Calculated properties

## HfTiV2O8 [Cmm2], neutral Ti-on-V antisite (site 1 of 2), 24-atom cell
DFT-PBEsol results
average outward relaxation of the first-neighbor shell around the defect: 0.028 Å
largest atomic shift in the host crystal: 0.045 Å

## rock-salt AlAs [Fm-3m], (001) surface, 8.0 Å film
PBE+D3(BJ) results
DOS near EF (about ±0.2 eV): 0.542 states/eV per atom

## ordered InP0.8As0.2 [Imm2]
SevenNet-0 (machine-learned potential) results
formation energy from the elements: -0.22 eV/atom

## ordered Ga0.8Al0.2Sb [R3m], (11-20) face, film thickness 8.8 Å
DFT-PBEsol results
remark: doubtful: it includes the strain energy of another functional's geometry
surface energy per unit area: 0.53 J m-2

## 4H-Ge [P63/mmc], (10-10) surface, 13.9 Å film, hydrogen-capped
DFT-HSE06 results
calculated band gap: 1.24 eV

## InGaBAs3 [P3m1], Sn substituting for As (next to 3 B and 1 Ga), 1 in 12
DFT-r2SCAN results
DOS near EF (about ±0.4 eV): 0.108 states/eV per atom

## Sc8AlInN10 [P4/m]
rSCAN results
calculated band gap: 0.98 eV

## InGaAlP3 [Imm2], (010) face, film thickness 7.9 Å
DFT-r2SCAN results
surface energy per unit area: 0.86 J m-2

## Zr3CN [R3c], neutral missing C atom, supercell of 30 atoms
DFT-r2SCAN results
DOS near EF (about ±0.4 eV): 0.614 states/eV per atom

## PtNiSi2 [Pmn21], (100) face, film thickness 3.5 Å
DFT-PBE results
surface energy per unit area: 1.54 J m-2

## AlW2 [Fmmm], (001) face, film thickness 13.1 Å
DFT-PBE results
workfunction: 5.53 eV

## Ba2SnTiO6 [Amm2], neutral interstitial Ti, 30-atom supercell, referenced to the pure elements
DFT-PBE results
remark: doubtful
formation energy: 3.80 eV

## Pb4SnSe5 [R-3m], (11-20) surface, 6.4 Å film
DFT-r2SCAN results
workfunction: 4.06 eV

## LaNiGa2 [Cmmm]
DFT (LDA) results
remark: doubtful: it includes the strain energy of another functional's geometry
formation energy from the elements: -0.61 eV/atom

## TiAl [P-3m1], substitutional Nb on the Ti site, substituted fraction x = 1/18
DFT-PBE results
substitution energy E_sub: 0.35 eV

## Ta2PdS6 [C2/m], sheet, 1 layer
PBE+D3(BJ) results
workfunction: 5.53 eV

## HgZnSeTe [R3m], (11-20) face, film thickness 8.6 Å
DFT-PBEsol results
surface energy per unit area: 0.26 J m-2

## Li4PtPdGa2 [R3m], neutral Ga vacancy (8-fold site), 32-atom cell, from the pure elements
DFT (LDA) results
remark: doubtful: it includes the strain energy of another functional's geometry
formation energy: 2.21 eV

## L12 TaCo3 [Pm-3m]
MS2 results
calculated band gap: 0.00 eV

## ZnGeN2 [P21/c], (010) face, film thickness 6.4 Å
RPBE results
CBM depth below vacuum: 3.92 eV

## P-AuBr, nanosheet, 3 monolayers
SCAN results
ionization potential (IP): 5.41 eV

## thortveitite-type Cd2V2O7, (110) face, film thickness 5.4 Å
PET-OMat-S (machine-learned potential) results
surface energy per unit area: 0.38 J m-2

## beta-MgCl2, neutral Li at an interstitial site, 27-atom supercell at +1% (0001) epitaxial strain
rVV10 results
largest atomic shift in the host crystal: 0.310 Å

## Ca3Hg2 [P4/mbm], (100) face, film thickness 4.2 Å
DFT-PBE results
remark: doubtful: it includes the strain energy of another functional's geometry
surface energy per unit area: 0.71 J m-2